## La2S5Zr [No. 62]
HSE06+D3 results
ΔHf: -2.35 eV per atom